{"formula": "orthorhombic P2Se5", "sg": "Fdd2", "xc": "r2SCAN", "average ε_∞": 4.651, "polarization-averaged long-wavelength refractive index": 2.157}
{"formula": "α-Bi2O3", "sg": "P21/c", "case": "at p = 10 GPa", "xc": "r2SCAN", "lowest optical phonon frequency at Γ (imaginary shown as negative) [1/cm]": 43.98, "average ε_∞": 6.550, "polarization-averaged long-wavelength refractive index": 2.559, "expt.": "Bi2O3 (monoclinic, P21/c) at ambient pressure: refractive index 2.45 (at 589 nm, only one index listed)"}
{"formula": "cubic rubidium sodium indium chloride (Rb2NaInCl6)", "sg": "Fm-3m", "xc": "PBEsol", "median optical transition energy [eV]": 9.086}
{"formula": "monoclinic PbCO2Cl", "sg": "C2/m", "case": "(010) in-plane biaxial strain of +2%", "xc": "MACE-MPA-0 (machine-learned potential)", "ΔE vs. the undeformed cell [meV/atom]": 1.479, "avg. in-plane stress (+ = tension) [GPa]": 0.606}
{"formula": "tetragonal gallium arsenide (GaAs)", "sg": "P42/mnm", "xc": "Tersoff (force field)", "lowest optical phonon frequency at Γ (imaginary shown as negative) [1/cm]": 28.65}
{"formula": "HgInGaTe4", "sg": "I-4", "xc": "TASK", "directionally averaged hole effective mass (harmonic mean) [mₑ]": 0.227}
{"formula": "Sn2SSe", "sg": "Pmn21", "xc": "r2SCAN+rVV10", "E_f [eV/atom]": -0.52}
{"formula": "stibnite (Sb2S3)", "case": "[001] axis strained by +2%, remaining dimensions unchanged", "xc": "r2SCAN+D3(BJ)", "lowest optical phonon frequency at Γ (imaginary shown as negative) [1/cm]": 22.69}